Computed values

* ordered Ga<sub>0.6</sub>Al<sub>0.4</sub>P<sub>0.4</sub>Sb<sub>0.6</sub> (R3m): PET-MAD-S 1.6 (machine-learned potential) polycrystalline shear modulus in the Voigt-Reuss-Hill approximation 33.91 GPa, Hill-averaged Young's modulus 85.40 GPa, elastic constant C<sub>11</sub> 106.7 GPa, elastic constant C<sub>12</sub> 35.51 GPa, elastic constant C<sub>13</sub> 31.10 GPa, elastic constant C<sub>33</sub> 124.0 GPa
* VSn2Se4Te2 (C2/m): r2SCAN+rVV10 (remark: not the ground state) lowest optical-branch frequency at the BZ center (negative for an imaginary mode) 39.58 cm⁻¹
* Cu<sub>2</sub>SnS<sub>2</sub>Se (Imm2): TASK (remark: doubtful: the gap is so narrow that the bands may be crossed or inverted) calculated minimum vertical band gap 0.052 eV
* GaB3N3P (R3m): GGA-PBEsol elastic constant C<sub>44</sub> 121.6 GPa, Poisson's ratio ν<sub>H</sub> in the Hill approximation 0.245, polycrystalline longitudinal elastic wave velocity v<sub>l</sub> 9.879 km s⁻¹, transverse elastic wave velocity in the polycrystal 5.741 km s⁻¹, Debye temperature derived from elastic moduli 924.5 K